First-principles data

| compound | symmetry | functional | electron effective mass m* [m₀] |
|---|---|---|---|
| K3CdNi2F9 | P-3m1 | r²SCAN+U | 0.62 |
| C₁₅H₁₉CoO | P1̄ | r²SCAN+rVV10 | 13.00 |
| AgCrSnS₄ | Imma | r²SCAN | 0.39 |
| RbHIBr | Pm | r²SCAN+rVV10 | 0.39 |
| TbTmS2Cl2 | Pmm2 | r²SCAN+rVV10 | 0.89 |
| Sr(H₂PO₄)₂ | P1 | r²SCAN+rVV10 | 0.51 |
| K₂CdNiF₆ | Fm3̄m | r²SCAN+U | 0.52 |
| Ba3LaNb3O12 | R3m | r²SCAN | 2.10 |
| LiTl3Np2Te6 | C2/m | r²SCAN+rVV10 | 6.30 |
| AgMg₃Cl₈ | C2/m | r²SCAN+rVV10 | 13.00 |
| Li3Y2NpS6 | C2/m | r²SCAN | 0.50 |
| Fr₂TiS₃ | Cmcm | r²SCAN+rVV10 | 1.20 |
| La3NSe3 | P21/c | r²SCAN+rVV10 | 0.90 |
| CaGdCuTe₃ | Cmcm | r²SCAN+rVV10 | 0.60 |
| CsCuInCl₆ | C2 | r²SCAN+rVV10 | 10.00 |
| CuAlAt₄ | I4̄ | r²SCAN+rVV10 | 0.22 |
| Cs₃HoNb₂O₈ | P3̄m1 | r²SCAN | 1.10 |
| YCuMgSe₃ | P2₁/m | r²SCAN | 0.45 |
| C₁₀H₂₁ClCuN₃Si | P1̄ | r²SCAN+rVV10 | 2.30 |
| C₁₄H₁₂CoN₈ | P1̄ | r²SCAN+rVV10 | 13.00 |
| NaAlP | C2/m | r²SCAN | 0.44 |
| AcScO₂S | P4mm | r²SCAN | 0.84 |
| Zn₃Al₂S₆ | R3 | r²SCAN | 0.25 |
| PbF4 | I4/mmm | r²SCAN+rVV10 | 0.66 |